Calculated properties

formula  symmetry  case  functional  remark  result
rutile SnO$_{2}$  P4$_{2}$/mnm  Hg$_{\mathrm{Sn}}$, net spin 1 μB at charge +1 and 2 μB at charge 0  DFT-HSE06  -  total mass-weighted distortion ΔQ (+1/0) 1.61 amu^½ Å; ΔR$_{max}$ between charge states +1 and 0 0.12 angstrom
monoclinic HfO2  P21/c  interstitial W, net spin 0 μB at charge +2 and 1 μB at charge +1  DD-r²SCAN  -  total mass-weighted distortion ΔQ (+2/+1) 6.47 amu^½ Å; ΔR$_{max}$ between charge states +2 and +1 0.36 angstrom
α-Al$_{2}$O$_{3}$  -  Cu$_{\mathrm{i}}$, net spin 2 μB at charge +3 and 1 μB at charge +2  HISS  -  total mass-weighted distortion ΔQ (+3/+2) 1.34 amu^½ Å; ΔR$_{max}$ between charge states +3 and +2 0.16 angstrom
zinc-blende GaP  F-43m  Pd$_{\mathrm{Ga}}$, net spin 1 μB at charge -2 and 0 μB at charge -3  HISS  -  total mass-weighted distortion ΔQ (-2/-3) 2.05 amu^½ Å; ΔR$_{max}$ between charge states -2 and -3 0.09 angstrom
α-quartz SiO2  P3221  F on O's site next to Mg on Si's site, net spin 1 μB at charge 0 and 0 μB at charge -1  DD-r²SCAN  -  total mass-weighted distortion ΔQ (0/-1) 2.48 amu^½ Å; ΔR$_{max}$ between charge states 0 and -1 0.22 angstrom
diamond cubic Si  Fd-3m  N on Si's site next to S on Si's site, net spin 0 μB at charge +1 and 1 μB at charge 0  HISS  depends on the cell's size  total mass-weighted distortion ΔQ (+1/0) 0.42 amu^½ Å; ΔR$_{max}$ between charge states +1 and 0 0.02 angstrom
indium on the hafnium site near the interface of a-HfO$_{2}$ on a-InGaZn$_{4}$O$_{7}$  -  6.0 Å into the amorphous HfO2 from interface 2, at a site bonded to 6 O  DFT-HSE06  one site in one model; involves a charge at which the stack's own anions bond to each other; this method missed its lab check; includes rebonding  mass-weighted distortion ΔQ (+1/-1) 11.0 amu^½ Å
cuprite Cu$_{2}$O  -  Mg$_{\mathrm{Cu}}$, net spin 1 μB at charge 0 and 0 μB at charge -1, in a metastable form at charge -1  HISS  it has rearranged away from the named sites  total mass-weighted distortion ΔQ (0/-1) 11.98 amu^½ Å; ΔR$_{max}$ between charge states 0 and -1 0.75 angstrom
wurtzite AlN  -  Na$_{\mathrm{Al}}$, net spin 2 μB at charge 0 and 1 μB at charge -1, in a metastable form at charge -1  DD-r²SCAN  -  total mass-weighted distortion ΔQ (0/-1) 1.24 amu^½ Å; ΔR$_{max}$ between charge states 0 and -1 0.12 angstrom
beta-Si$_{3}$N$_{4}$  -  Si$_{\mathrm{N}}$–H$_{\mathrm{i}}$ pair, on the N site with 3 Si neighbours at a mean 1.74 Å, net spin 1 μB at charge -1 and 0 μB at charge -2, in a metastable form at charge -2  DFT-HSE06  one charge is never the lowest (negative U); the pair isn't bound at some charges  total mass-weighted distortion ΔQ (-1/-2) 2.77 amu^½ Å; ΔR$_{max}$ between charge states -1 and -2 0.39 angstrom
h-BN  P6$_{3}$/mmc  C$_{\mathrm{N}}$, net spin 0 μB at charge +1 and 1 μB at charge 0  DD-r²SCAN  -  total mass-weighted distortion ΔQ (+1/0) 0.58 amu^½ Å; ΔR$_{max}$ between charge states +1 and 0 0.04 angstrom
zinc-blende GaAs  F-43m  As on Ga's site next to a vacancy of Ga, net spin 2 μB at charge +1 and 1 μB at charge 0  DFT-HSE06  the same atoms are lower as another defect; the spin is unsure  total mass-weighted distortion ΔQ (+1/0) 3.03 amu^½ Å; ΔR$_{max}$ between charge states +1 and 0 0.13 angstrom
H_i at the Si$_{3}$N$_{4}$/GaN interface for both polarities of GaN  -  2.5 Å into the GaN from interface 2, the N face, (000-1), of GaN against Si3N4, bonded to 1 N at charge +1, bonded to 2 Ga at charge -1  DFT-HSE06  one site in one model; this method missed its lab check; includes rebonding  mass-weighted distortion ΔQ (+1/-1) 5.0 amu^½ Å
cubic In$_{2}$O$_{3}$  -  C$_{\mathrm{O}}$, net spin 0 μB at charge +6 and 1 μB at charge +5  DD-r²SCAN  it has rearranged away from the named sites; one charge is never the lowest (negative U); an unsure charge correction  total mass-weighted distortion ΔQ (+6/+5) 3.26 amu^½ Å; ΔR$_{max}$ between charge states +6 and +5 0.18 angstrom
HfZrO4  Pc  Y on Zr's site next to interstitial H, net spin 1 μB at charge +1 and 0 μB at charge 0, in a metastable form at charge 0  HISS  the same atoms are lower as another defect  total mass-weighted distortion ΔQ (+1/0) 3.39 amu^½ Å; ΔR$_{max}$ between charge states +1 and 0 0.17 angstrom
4H-SiC  -  Ru$_{\mathrm{Si}}$, on the hexagonal site of Si, net spin 0 μB at charge 0 and 1 μB at charge -1  HISS  -  total mass-weighted distortion ΔQ (0/-1) 0.61 amu^½ Å; ΔR$_{max}$ between charge states 0 and -1 0.09 angstrom